DFT results

Within r²SCAN+rVV10, a free-standing (100) film of 4 cation layers cut from cubic (Fm-3m) ZrO2 (bare) (remark: not checked against measurements; the film left that phase as it relaxed, and what it became depends on the search) is found to have a surface excess stress per side of the slab, parallel to the 5.08 Å cell axis (negative if compressive) of 1.64 N/m, an excess stress per surface transverse to the 5.08 Å cell edge (positive values tensile) of 1.64 N/m and a magnitude of the excess shear stress per face along the 5.08 Å cell edge of 5.89 N/m.